r²SCAN gives FeCo4Ga3 (P4/mmm) (remark: metallic, and in good metals electrons carry most of the heat) a K/μ of 1.91, a longitudinal speed of sound of 5.96 km s⁻¹, a S-wave velocity V_S of 3.31 km s⁻¹, a Debye sound velocity v_D of 3.69 km s⁻¹, a Debye temperature T_D of 484 K and a lower limit of lattice thermal conductivity of 1.4 W/(m K).
r²SCAN gives Fe4ZrHf (F-43m) (remark: metallic, and in good metals electrons carry most of the heat) a K/μ of 1.59, a longitudinal speed of sound of 5.34 km s⁻¹, a S-wave velocity V_S of 3.12 km s⁻¹, a Debye sound velocity v_D of 3.46 km s⁻¹, a Debye temperature T_D of 421 K and a lower limit of lattice thermal conductivity of 1.1 W/(m K).
r²SCAN predicts that Nb5Ge3C (P63/mcm) (remark: metallic, and in good metals electrons carry most of the heat) has a K/μ of 1.73, a longitudinal speed of sound of 6.42 km s⁻¹, a S-wave velocity V_S of 3.67 km s⁻¹, a Debye sound velocity v_D of 4.08 km s⁻¹, a Debye temperature T_D of 488 K and a lower limit of lattice thermal conductivity of 1.2 W/(m K).
r²SCAN gives BaRh2Ga2 (Fddd) (remark: metallic, and in good metals electrons carry most of the heat) a K/μ of 2.74, a longitudinal speed of sound of 4.03 km s⁻¹, a S-wave velocity V_S of 2.00 km s⁻¹, a Debye sound velocity v_D of 2.24 km s⁻¹, a Debye temperature T_D of 240 K and a lower limit of lattice thermal conductivity of 0.58 W/(m K).